Simulation summary

Ba4SeS3 (No. 65), evaluated at temperature T = 300 K by r2SCAN+rVV10 => lattice thermal conductivity 5.3 W/mK, isotopically pure lattice thermal conductivity 5.3 W/mK, lattice thermal conductivity at a crystallite size of 100 nm 2.9 W/mK, phonon thermal diffusivity 4.4 mm²/s, volumetric heat capacity at constant volume 1.20 MJ/(m³ K), heat-capacity-weighted anharmonic phonon linewidth as a percentage of frequency 2.1
CdGeO3 ilmenite (R-3), at 300 K by r2SCAN meta-GGA => lattice thermal conductivity along the a axis 9.6 W/mK, κ_ph ∥ b 9.6 W/mK, c-axis phonon thermal conductivity k_ph 7.4 W/mK
P2S7 (No. 14), evaluated at temperature T = 300 K by r2SCAN+rVV10 => lattice thermal conductivity 0.83 W/mK, isotopically pure lattice thermal conductivity 0.84 W/mK, lattice thermal conductivity at a crystallite size of 100 nm 0.75 W/mK, phonon thermal diffusivity 0.59 mm²/s, volumetric heat capacity at constant volume 1.41 MJ/(m³ K), heat-capacity-weighted anharmonic phonon linewidth as a percentage of frequency 2.5
LaTaN3 (Cm), at 300 K by r2SCAN meta-GGA => lattice thermal conductivity 7.1 W/mK, isotopically pure lattice thermal conductivity 7.1 W/mK, lattice thermal conductivity at a crystallite size of 100 nm 4.7 W/mK, phonon thermal diffusivity 3.1 mm²/s, volumetric heat capacity at constant volume 2.30 MJ/(m³ K), heat-capacity-weighted anharmonic phonon linewidth as a percentage of frequency 1.4